compound, symmetry, method, remark, energy of formation [eV/atom]
Ga3AlIn2Sb3As3, P1, DFT (LDA), doubtful: it includes the strain energy of another functional's geometry, -0.17